Computed values

At the DFT-PBE level, orthorhombic As1 K1 Mg3 O3 Zn1 [No. 38] shows an average distance d_avg from Mg to the 2 nearest atoms of 1.940 angstrom.